formula, symmetry, system, lab value, method, remark, result
Mg2ZrLi, No. 123, at the lattice parameters of Mg2ZrCu, -, LDA, -, density of states within about 0.2 eV of the Fermi level 0.684 states/eV per atom; mean Fermi velocity 4.655 10⁵ m/s
SnSi2CGe2, No. 44, -, -, r²SCAN, -, density of states within about 0.2 eV of the Fermi level 0.185 states/eV per atom
Mo3Ru, No. 223, -, -, LDA, -, density of states within about 0.2 eV of the Fermi level 1.111 states/eV per atom
Mg5PdSn, P4/mmm, -, -, HSE, -, density of states within about 0.2 eV of the Fermi level 0.221 states/eV per atom
CuSc2O, No. 160, -, -, WC, -, density of states within about 0.2 eV of the Fermi level 0.766 states/eV per atom; mean Fermi velocity 2.272 10⁵ m/s
RuCoNiAl3, No. 99, -, -, r²SCAN+rVV10, -, density of states within about 0.2 eV of the Fermi level 0.351 states/eV per atom
CuGaSn, No. 216, -, -, rSCAN, -, density of states within about 0.2 eV of the Fermi level 0.337 states/eV per atom; mean Fermi velocity 11.97 10⁵ m/s
Pd2AuCu, No. 123, -, -, r²SCAN, -, "density of states within about 0.2 eV of the Fermi level 0.603 states/eV per atom; mean Fermi velocity 4.860 10⁵ m/s; Drude plasma energy (mean over directions) 6.407 eV; Drude plasma energy (in the basal plane) 6.650 eV; Drude plasma energy (along c) 5.889 eV; resistivity times mean free path, ρλ (mean over directions) 9.418 10⁻¹⁶ Ω m²"
L11 CuNi, -, -, -, optB86b-vdW, -, density of states within about 0.2 eV of the Fermi level 0.902 states/eV per atom; mean Fermi velocity 3.331 10⁵ m/s; largest spin moment on one atom 0.000 μB
Mg2Pd2Ga, No. 71, -, -, HISS, -, density of states within about 0.2 eV of the Fermi level 0.306 states/eV per atom; shear modulus (Hill average) 30.38 GPa; Young's modulus (Hill average) 81.78 GPa; Poisson's ratio (Hill average) 0.346; longitudinal speed of sound in a polycrystal 4.521 km/s; transverse speed of sound in a polycrystal 2.194 km/s
NbNi4, No. 87, -, -, LDA, -, density of states within about 0.2 eV of the Fermi level 1.098 states/eV per atom
Si2Te5, C2/m, -, -, GGA-PBEsol, doubtful: it relaxed to a cell whose proportions differ from the given one's by over 8%, density of states within about 0.2 eV of the Fermi level 0.247 states/eV per atom
ZrCr2, No. 227, at the lattice parameters of TaCr2, -, SCAN+rVV10, -, density of states within about 0.2 eV of the Fermi level 0.621 states/eV per atom; largest spin moment on one atom 0.000 μB
CMo2, No. 164, -, -, WC, -, density of states within about 0.2 eV of the Fermi level 0.477 states/eV per atom; mean Fermi velocity 6.341 10⁵ m/s
Ta7Pt, No. 139, uniaxial [100] strain of -1%, -, r²SCAN, -, "density of states within about 0.2 eV of the Fermi level 0.673 states/eV per atom; energy relative to the unstrained cell 1.235 meV/atom; uniaxial stress, positive in tension -2.177 GPa"
niobium, No. 70, -, -, r²SCAN+SOC, -, density of states within about 0.2 eV of the Fermi level 1.063 states/eV per atom; mean Fermi velocity 5.805 10⁵ m/s
Mg2TiZn6, P6/mmm, -, -, LDA, -, density of states within about 0.2 eV of the Fermi level 0.496 states/eV per atom
TiWVC3, No. 156, -, -, PBEsol+SOC, -, density of states within about 0.2 eV of the Fermi level 0.483 states/eV per atom
Heusler MnPd2In, -, -, "ordered moment = 4.3 μB (cubic, for Mn, 4.2 K)", LAK, -, density of states within about 0.2 eV of the Fermi level 0.395 states/eV per atom; mean Fermi velocity 8.778 10⁵ m/s; spin polarisation near the Fermi level -16.81 %; largest spin moment on one atom 4.191 μB
Pt2CuGe, No. 65, -, -, HSE, -, density of states within about 0.2 eV of the Fermi level 0.316 states/eV per atom; mean Fermi velocity 6.528 10⁵ m/s
HfNiRhIn, No. 216, -, -, LDA, -, density of states within about 0.2 eV of the Fermi level 0.678 states/eV per atom; mean Fermi velocity 4.164 10⁵ m/s
HfPtPdZn, No. 119, -, -, BLYP, -, density of states within about 0.2 eV of the Fermi level 0.526 states/eV per atom; mean Fermi velocity 2.899 10⁵ m/s
TiNiPd2, No. 123, -, -, r²SCAN, -, density of states within about 0.2 eV of the Fermi level 0.448 states/eV per atom; mean Fermi velocity 2.265 10⁵ m/s
BaRuAs, No. 129, -, -, AM05, doubtful: it relaxed to a cell whose proportions differ from the given one's by over 8%, density of states within about 0.2 eV of the Fermi level 0.743 states/eV per atom
FePd2Rh, No. 119, under 4 GPa pressure, -, r²SCAN, -, density of states within about 0.2 eV of the Fermi level 0.905 states/eV per atom; mean Fermi velocity 2.968 10⁵ m/s; spin polarisation near the Fermi level -38.07 %; largest spin moment on one atom 3.420 μB
Zr4PdAg, P4/mmm, -, -, GGA-PBEsol, -, density of states within about 0.2 eV of the Fermi level 0.507 states/eV per atom; shear modulus (Hill average) 47.81 GPa; Young's modulus (Hill average) 127.0 GPa; elastic constant C11 192.7 GPa; elastic constant C12 74.80 GPa; elastic constant C13 109.1 GPa
Y2Si, No. 140, -, -, r²SCAN, -, "density of states within about 0.2 eV of the Fermi level 1.414 states/eV per atom; Drude plasma energy (mean over directions) 3.372 eV; Drude plasma energy (in the basal plane) 3.204 eV; Drude plasma energy (along c) 3.684 eV; resistivity times mean free path, ρλ (mean over directions) 15.25 10⁻¹⁶ Ω m²; resistivity times mean free path, ρλ (in the basal plane) 15.65 10⁻¹⁶ Ω m²"
AuGa, No. 62, -, -, TPSS, -, density of states within about 0.2 eV of the Fermi level 0.235 states/eV per atom
Sc2IrCu, No. 225, -, -, GGA-PBEsol, -, density of states within about 0.2 eV of the Fermi level 0.590 states/eV per atom; mean Fermi velocity 4.833 10⁵ m/s
TiVGe, No. 129, -, -, LDA, -, density of states within about 0.2 eV of the Fermi level 0.564 states/eV per atom
ZrSnS2Te2, No. 156, -, -, SCAN+rVV10, -, density of states within about 0.2 eV of the Fermi level 0.204 states/eV per atom
Au3CuAg2, No. 12, "uniaxially strained by +3% along [010], zero transverse strain", -, HSE12s+SOC, -, "density of states within about 0.2 eV of the Fermi level 0.223 states/eV per atom; energy relative to the unstrained cell 6.762 meV/atom; uniaxial stress, positive in tension 3.775 GPa"